Simulation summary

Crystal	Symmetry	System	Functional	Remark	Result
Co2Ga2Se5	No. 164	P = 4.5 GPa	optB88-vdW	-	spin polarization near the Fermi level 54.93 %; largest on-site spin moment 0.959 μ_B
ScTi4Al5	No. 123	-	PBEsol	-	spin polarization near the Fermi level 5.60 %; largest on-site spin moment 0.248 μ_B
CsRbIrCl4Br2	No. 119	+1.2% biaxial strain parallel to (001)	GAM	-	spin polarization near the Fermi level -90.91 %; largest on-site spin moment 0.603 μ_B; E(ε) − E(0) 0.126 meV atom⁻¹; average in-plane stress (σxx + σyy)/2 (tensile > 0) 0.169 GPa
Ti3Co4	I4/mmm	-	PBEsol	doubtful: two programs disagree under PBEsol	spin polarization near the Fermi level -46.17 %
Pt10CuNi	No. 10	-	r2SCAN	-	spin polarization near the Fermi level -4.91 %
Co2BC3	No. 69	-	r2SCAN	doubtful	spin polarization near the Fermi level -58.40 %; largest on-site spin moment 1.359 μ_B
EuPt4Ag	No. 216	-	HISS	not the ground state	spin polarization near the Fermi level 15.36 %; largest on-site spin moment 6.918 μ_B
Fe3Pd4	No. 146	-	r2SCAN	-	spin polarization near the Fermi level -66.23 %; largest on-site spin moment 3.312 μ_B
HfCo2Sn	Pm-3m	-	WC	-	spin polarization near the Fermi level -25.06 %; largest on-site spin moment 0.705 μ_B
Fe2Rh3Pt2Ni	No. 25	with the lattice vectors of Fe2Co3Pt2Ni	LDA	-	spin polarization near the Fermi level -6.12 %; largest on-site spin moment 2.631 μ_B
MnCu4Al5	No. 123	-	rSCAN	doubtful	spin polarization near the Fermi level -13.35 %
FeCo4In5	P4/mmm	-	TM	doubtful	spin polarization near the Fermi level -14.03 %
Ru3CoAgAl4	No. 42	+1.2% biaxial strain parallel to (001)	r2SCAN	-	spin polarization near the Fermi level -6.25 %; largest on-site spin moment 2.112 μ_B; E(ε) − E(0) 2.439 meV atom⁻¹; average in-plane stress (σxx + σyy)/2 (tensile > 0) 2.384 GPa
Cr3Au	No. 223	with the lattice vectors of V3Au	r2SCAN	doubtful	spin polarization near the Fermi level -0.29 %
CsIrF6	No. 166	uniaxially strained by +1.5% along [0001], zero transverse strain	PBEsol	-	spin polarization near the Fermi level -100 %; largest on-site spin moment 1.235 μ_B; E(ε) − E(0) -0.158 meV atom⁻¹; tension-positive uniaxial stress 0.395 GPa
Nb2Ru7Co3	No. 6	-	HSE06	doubtful: the cells may be in different spin or electronic states, so their differences needn't come from the stated change	spin polarization near the Fermi level -4.86 %; largest on-site spin moment 2.254 μ_B
V5MnFe4	No. 123	-	PBEsol	doubtful	spin polarization near the Fermi level 56.84 %
FeIr3	No. 194	-	r2SCAN	not the ground state	spin polarization near the Fermi level 53.83 %; largest on-site spin moment 3.146 μ_B
Fe2Ni	No. 164	-	PBEsol	doubtful	spin polarization near the Fermi level -48.11 %
Cs2IrF6	Fm-3m	+3% biaxial strain in the (111) plane, other dimensions held	r2SCAN	-	spin polarization near the Fermi level -100 %; largest on-site spin moment 0.721 μ_B; E(ε) − E(0) 2.457 meV atom⁻¹; average in-plane stress (σxx + σyy)/2 (tensile > 0) 1.022 GPa
InVF6	No. 225	with the lattice vectors of LuVF6	TPSS	-	spin polarization near the Fermi level 100 %; largest on-site spin moment 1.851 μ_B
Zn2V3MnO8	R-3m	+1.5% biaxial strain in the (0001) plane	r2SCAN	-	spin polarization near the Fermi level 99.73 %; largest on-site spin moment 3.914 μ_B
Co5Si	P-62m	-	PBEsol	-	spin polarization near the Fermi level -54.05 %; largest on-site spin moment 1.264 μ_B
Sr3MnN3	No. 176	+1% biaxial strain parallel to (0001)	LDA	doubtful	spin polarization near the Fermi level 46.82 %